Simulation summary

When a complex of Ga-site Ca and N-site As in α-gallium nitride (charge 0, spin 1/2, about C3v symmetry, nucleus: Ga with 4 N at 1.92 to 2.02 Å, 5.06 Å from the atom with the most spin, mean of 3 alike) is calculated with PBEsol on HSE06 geometries, the ⁶⁹Ga quadrupole coupling constant is 15.3 MHz and the atomic spin population (Voronoi partitioning) is 0.002 electrons.